C substituting for N at the Σ5 (210)[001] symmetric tilt boundary in rocksalt TiN, N substitutional site, 1.0 Å off the boundary plane, 1 solute/0.80 nm²; DFT (r2SCAN) (remark: not checked against measurements); segregation energy from a substitutional site in bulk TiN (negative if bound) 0.39 eV